First-principles data

When Y2ZnC (P63/mmc) is calculated with r²SCAN, the mean Bader charge (Y) is 1.69 e, the mean Bader charge (Zn) is -1.09 e and the mean Bader charge (C) is -2.30 e. We ran r²SCAN on monostrontium ruthenate (P21/m) and found that its mean Bader charge (Sr) is 1.61 e, its mean Bader charge (Ru) is 1.74 e and its mean Bader charge (O) is -1.12 e. When Rb2LiUCl6 (Fm-3m) is calculated with r2SCAN+U, the mean Bader charge (Rb) is 0.90 e, the mean Bader charge (Li) is 0.92 e, the mean Bader charge (U) is 2.10 e and the mean Bader charge (Cl) is -0.80 e. We ran r2SCAN+rVV10 on FrPaS3 (Pm-3m) and found that its mean Bader charge (Fr) is 0.82 e, its mean Bader charge (Pa) is 2.35 e and its mean Bader charge (S) is -1.06 e. We ran r2SCAN+U+rVV10 on SrCo2Br6 (C2/c) and found that its mean Bader charge (Sr) is 1.61 e, its mean Bader charge (Co) is 1.10 e and its mean Bader charge (Br) is -0.63 e. We ran r2SCAN+rVV10 on Cm2Se2S (Cmcm) and found that its mean Bader charge (Cm) is 1.80 e, its mean Bader charge (Se) is -1.18 e and its mean Bader charge (S) is -1.24 e. When MgAl2TeS6 (C2/c) is calculated with r²SCAN, the mean Bader charge (Mg) is 1.70 e, the mean Bader charge (Al) is 2.35 e, the mean Bader charge (Te) is 1.35 e and the mean Bader charge (S) is -1.29 e. We ran r²SCAN on Ba3Dy4O9 (R32) and found that its mean Bader charge (Ba) is 1.53 e, its mean Bader charge (Dy) is 2.11 e and its mean Bader charge (O) is -1.45 e. When KBeScF6 (P21/m) is calculated with r²SCAN, the mean Bader charge (K) is 0.91 e, the mean Bader charge (Be) is 1.78 e, the mean Bader charge (Sc) is 2.29 e and the mean Bader charge (F) is -0.83 e. When Cs13Rb (R-3) is calculated with r²SCAN, the mean Bader charge (Cs) is 0.06 e and the mean Bader charge (Rb) is -0.74 e. When La6RhZn5 (Immm) is calculated with r²SCAN, the mean Bader charge (La) is 1.18 e, the mean Bader charge (Rh) is -1.81 e and the mean Bader charge (Zn) is -1.05 e. We ran r²SCAN on NaLi3ZnTeO6 (C2) and found that its mean Bader charge (Na) is 0.87 e, its mean Bader charge (Li) is 0.91 e, its mean Bader charge (Zn) is 1.34 e, its mean Bader charge (Te) is 3.37 e and its mean Bader charge (O) is -1.38 e.